Calculated properties

HSEsol predicts that orthorhombic Au₃Al₂ (100) (Pnma, no. 62) (17.9 Å thick) has an electron work function of 4.41 eV.